First-principles data

alpha-Bi₂O₃(010) surface, 8.1-Å-thick slab by r2SCAN => E_vac − E_CBM 2.32 eV
ordered Mg₀.₅Cd₀.₅Te(11-20) surface (R3m, No. 160), 7.0-Å-thick slab by PBE => E_vac − E_CBM 3.62 eV
ordered In₀.₅Ga₀.₅Se (P6₃mc, No. 186), freestanding sheet, 3 layers thick by HSE06@PBE (remark: doubtful) => E_vac − E_CBM 4.61 eV
CuPt-ordered GaP₀.₅As₀.₅(11-20) surface, 5.9-Å-thick slab by HSE06@PBE => E_vac − E_CBM 4.69 eV